At the r2SCAN on r2SCAN+rVV10 geometries level, an I atom (in HfI3; bonded to Hf, and to Si of the surface; one of 2 alike) of reacted HfI4 (split into HfI3 (on Co and Si) and I (on Co and Si)) on adsorbate-free (111) surface of CoSi$_2$ with Si/Co/Si as its top three atomic layers (adsorbed at a surface density of 0.91 × 10¹⁴ per cm²) (remark: other products may be lower) shows a Bader charge of I (ground state) of -0.42 e, a Bader charge of I (with the core hole, counting its charge) of 0.02 e and an adsorbate's gain of Bader electrons with the core hole (which overstates the charge transfer) of 0.72.
At the r²SCAN level, I trapped at a vacancy of Ti in Ti2N [P42/mnm] (I next to 8 Ti and 2 N, host N displaced off the lattice sites) shows a Bader charge of I of -0.99 e and a Bader volume of I of 26.3 Å³.